Calculated properties

## Na3Fe6O10 in Cm
r2SCAN+U results
mean atomic volume: 11.1 A^3/atom

## Au3ZnAl3 in R3c
PBE results
mean atomic volume: 17.3 A^3/atom

## KTl5S3 in Cm
r2SCAN+rVV10 results
mean atomic volume: 29.3 A^3/atom

## NbOF in R3m
PBE results
mean atomic volume: 13.8 A^3/atom